Calculated properties

PBEsol gives matlockite-type BaHCl a bulk modulus K of 37 GPa.

MACE-MPA-0 (machine-learned potential) predicts that In3Al2B3P8 [P222] has a bulk modulus K of 84 GPa.

PBEsol predicts that MnFe<sub>2</sub>CoNi<sub>2</sub> [P4mm, tetragonal] has a bulk modulus K of 232 GPa.

PET-MAD-S 1.6 (machine-learned potential) gives MgZn3Ag2F10 [Cm] a bulk modulus K of 71 GPa.

PBEsol predicts that Pt2AuZn6 [C2/m] has a bulk modulus K of 149 GPa.

PET-OMat-S (machine-learned potential) predicts that Sc2Mn2Fe3CoC2 [Fmmm] has a bulk modulus K of 179 GPa.

LDA gives MgHgSi<sub>2</sub>P<sub>4</sub> [I-4, tetragonal] a bulk modulus K of 88 GPa.

SevenNet-0 (machine-learned potential) gives AgBi<sub>2</sub>F<sub>8</sub> [C2/m, monoclinic] a bulk modulus K of 34 GPa.